Calculated properties

[GAM] ScCoH6 (space group #166): stiffness matrix element C33 = 118.5 GPa, stiffness matrix element C44 = 19.45 GPa, Poisson's ratio (Voigt–Reuss–Hill average) = 0.297, longitudinal sound velocity vl (polycrystalline) = 5.971 km/s, polycrystalline transverse sound velocity = 3.207 km/s, θD^el = 565.7 K
[DFT-PBEsol] HfPd2Mg (space group P63/mmc): stiffness matrix element C33 = 230.2 GPa, stiffness matrix element C44 = 32.16 GPa, Poisson's ratio (Voigt–Reuss–Hill average) = 0.361, longitudinal sound velocity vl (polycrystalline) = 4.404 km/s, polycrystalline transverse sound velocity = 2.054 km/s, θD^el = 266.2 K
[DFT-PBEsol] Ni2Ga2Si (space group #164): stiffness matrix element C33 = 307.3 GPa, stiffness matrix element C44 = 79.28 GPa, Poisson's ratio (Voigt–Reuss–Hill average) = 0.284, longitudinal sound velocity vl (polycrystalline) = 5.994 km/s, polycrystalline transverse sound velocity = 3.292 km/s, θD^el = 465.2 K
[DFT-PBEsol] InAl5P4Sb2 (space group #156): stiffness matrix element C33 = 134.3 GPa, stiffness matrix element C44 = 26.05 GPa, Poisson's ratio (Voigt–Reuss–Hill average) = 0.302, Vickers hardness predicted by an empirical model = 4.661 GPa, longitudinal sound velocity vl (polycrystalline) = 5.505 km/s, polycrystalline transverse sound velocity = 2.929 km/s
[rVV10] GeIn2Te4 (space group R-3m): stiffness matrix element C33 = 36.89 GPa, stiffness matrix element C44 = 7.64 GPa, Poisson's ratio (Voigt–Reuss–Hill average) = 0.348
[DFT-PBEsol] Rh2In3 (space group #164): stiffness matrix element C33 = 248.7 GPa, stiffness matrix element C44 = 39.10 GPa, Poisson's ratio (Voigt–Reuss–Hill average) = 0.337, longitudinal sound velocity vl (polycrystalline) = 4.502 km/s, polycrystalline transverse sound velocity = 2.231 km/s, θD^el = 280.1 K
[DFT-PBEsol] ZrTiAg2Si4 (space group #99): stiffness matrix element C33 = 187.2 GPa, stiffness matrix element C44 = 82.24 GPa, Poisson's ratio (Voigt–Reuss–Hill average) = 0.264, longitudinal sound velocity vl (polycrystalline) = 6.156 km/s, polycrystalline transverse sound velocity = 3.486 km/s, θD^el = 460.6 K
[DFT-PBEsol] Nb2RuAl3 (space group #166): stiffness matrix element C33 = 292.1 GPa, stiffness matrix element C44 = 106.2 GPa, Drude ħω_p (rms average over x, y and z) = 3.947 eV, ab-plane unscreened plasma frequency = 4.015 eV, unscreened plasma frequency along c = 3.807 eV, product of resistivity and electron mean free path, averaged over directions = 11.72 10⁻¹⁶ Ω m²
[DFT-PBEsol] TiRh4 (space group I4/m): stiffness matrix element C33 = 364.3 GPa, stiffness matrix element C44 = 175.1 GPa, Drude ħω_p (rms average over x, y and z) = 3.884 eV, ab-plane unscreened plasma frequency = 3.937 eV, unscreened plasma frequency along c = 3.775 eV, product of resistivity and electron mean free path, averaged over directions = 12.27 10⁻¹⁶ Ω m²
[DFT-PBEsol] Ca2PdZn3 (space group #166): stiffness matrix element C33 = 120.7 GPa, stiffness matrix element C44 = 34.00 GPa, Drude ħω_p (rms average over x, y and z) = 5.935 eV, ab-plane unscreened plasma frequency = 6.117 eV, unscreened plasma frequency along c = 5.553 eV, product of resistivity and electron mean free path, averaged over directions = 9.717 10⁻¹⁶ Ω m²
[DFT-PBEsol] NbZr5N6 (space group P4/mmm): stiffness matrix element C33 = 589.7 GPa, stiffness matrix element C44 = 114.2 GPa, Poisson's ratio (Voigt–Reuss–Hill average) = 0.261, longitudinal sound velocity vl (polycrystalline) = 8.022 km/s, polycrystalline transverse sound velocity = 4.560 km/s, θD^el = 667.2 K
[HSE06+D3(BJ)] FeTaCSe2 (space group #156): stiffness matrix element C33 = 92.81 GPa, stiffness matrix element C44 = 32.18 GPa, Poisson's ratio (Voigt–Reuss–Hill average) = 0.249